First-principles data

## Cd3Zn5S4Se4 in P3m1
GLLB-SC results
computed smallest direct gap: 1.691 eV

## Ru2As3P in Pm
r²SCAN+rVV10 results
computed smallest direct gap: 0.963 eV